DFT results

* RaLi₂GeSe₄ in I4̄2m, #121, -2.4% uniaxial strain along [100]: PET-MAD-S 1.6 (machine-learned potential) ΔE vs. the undeformed cell 1.718 meV atom⁻¹, applied uniaxial stress (σ > 0 for tension) -0.853 GPa
* ZrAg₂Rb₂Se₄ in C222, #21, at 4 GPa: HSE cell volume per atom 27.1 A^3/atom
* AuAgCs₂Te₂ in P6̄m2, #187: PET-MAD-S 1.6 (machine-learned potential) G_VRH 13.98 GPa, E_VRH 35.45 GPa, c11 62.25 GPa, c12 28.05 GPa, c13 14.11 GPa, c33 24.49 GPa
* PdY in Pnma, #62: r²SCAN D(E) averaged from about 0.2 eV below to about 0.2 eV above E_F 0.621 states/eV per atom
* coesite (SiO2) in C2/c, +2% biaxial strain in the (100) plane, other dimensions held: GGA-PBEsol harmonic average of the effective mass of holes over crystal directions 3.186 mₑ, median photon energy hν for optical transitions 12.71 eV, ΔE vs. the undeformed cell 5.672 meV atom⁻¹, average in-plane stress (σ_xx + σ_yy)/2 (tensile > 0) 4.394 GPa
* AlScCl₆, freestanding sheet, +3% biaxial strain in its plane: r²SCAN (remark: doubtful) harmonic average of the effective mass of holes over crystal directions 2.487 mₑ
* NiO in Fm-3m, +1.6% biaxial strain in the (001) plane, other dimensions held: HSEsol (remark: not the ground state) magnetization M 1.00 μB/atom
* LiNa₂SbS₄ in I4̄, #82: HSE theoretical E_g^dir 3.302 eV, harmonic average of the effective mass of holes over crystal directions 1.433 mₑ
* Cu₅Ir in R32, #155: HSE formation energy from the elements 0.10 eV atom⁻¹
* AlKSe₂ in I4/mcm, #140, -1.2% biaxial strain in the (001) plane: revTPSS median photon energy hν for optical transitions 6.143 eV, ΔE vs. the undeformed cell 1.333 meV atom⁻¹, average in-plane stress (σ_xx + σ_yy)/2 (tensile > 0) -0.680 GPa
* CsCl-type plutonium telluride: GGA-PBEsol D(E) averaged from about 0.2 eV below to about 0.2 eV above E_F 2.257 states/eV per atom, average Fermi velocity 0.919 10⁵ m/s, spin polarization around the Fermi energy 93.17 %, G_VRH 40.51 GPa, E_VRH 102.0 GPa, c11 120.9 GPa
* Pt₃Fe₄Mn in Pmm2, #25: HSE (remark: not the ground state; doubtful: the cell isn't fully relaxed) formation energy from the elements -0.41 eV atom⁻¹